First-principles data

1. Ru in P63/mmc, Mo on Ru's site at the top of the slip by 1/3[1-100] on (0001): PBEsol on r²SCAN geometries (remark: not checked against measurements; the reference site may not be converged) E_seg at the site nearest the fault plane, negative for binding -0.092 eV
2. a free-standing (-111) film of 6 cation layers cut from monoclinic (P21/c) Hf0.5Zr0.5O2, Hf and Zr in alternate planes, bare, doped with 2 La for Hf and 1 O vacancy per 44 Å² cell, dopants in the second cation layer: LDA on r²SCAN+rVV10 geometries (remark: not checked against measurements; includes a move of the O vacancy to the surface) ΔE_sol(La) (hex. La2O3 in, monoclinic HfO2 out) 0.360 eV per La, doping-induced change in the vacuum level difference (dopant-side surface minus opposite surface) -0.06 eV
3. wurtzite AlN, Al-site W (WAl), charge +1, 2 unpaired electrons: HSE06 hybrid DFT on-site spring constant k_min of tungsten in the most compliant direction 16.9 eV/Å², on-site force constant of W along the intermediate principal axis 35.8 eV/Å², on-site IFC of W (stiffest axis) 35.8 eV/Å²
4. the gas-phase dissociation Ta(iPr)Cl4 → TaCl4 + iPr: ωB97M-V//ωB97X-D3(BJ) (remark: not checked against measurements) BDE at 0 K 2.01 eV